First-principles data

According to r2SCAN+rVV10, As2Ba2Ca8Cs3Ge4 (space group I4/mmm) has a share of the equilibrium shape on its main form of face of 75 % and an elongation of the equilibrium shape of 1. According to r²SCAN, FeNi2Te (space group Amm2) (remark: the magnetic order is undecided) has a net moment of 0.91 μB/atom.